Computed values

We ran r2SCAN+D3(BJ)-ATM on Ta6S11Br [P3] (far pair) (remark: doubtful: the cells may differ in a second way, such as a distortion that only some of them made, so their differences needn't come from the stated change) and found that its E(pair) − E(isolated defects) is -0.294 eV.
When Ir4Rh2Co2Al7Ga [Cm] (middle pair) is calculated with r²SCAN (remark: doubtful: the cell, or its vacuum, may be too small for this result), the E(pair) − E(isolated defects) is 0.008 eV.
We ran HSE12s on Ti$_{7}$VMo$_{4}$Co$_{4}$ [Fd-3m] (distant pair) (remark: doubtful: it includes the strain energy of another functional's geometry) and found that its E(pair) − E(isolated defects) is 0.315 eV.
We ran r2SCAN-L on In$_{6}$Ga$_{12}$As$_{3}$Bi$_{2}$Sb$_{13}$ [Cm] (dopants close together) (remark: doubtful: it includes the strain energy of another functional's geometry) and found that its E(pair) − E(isolated defects) is -0.077 eV.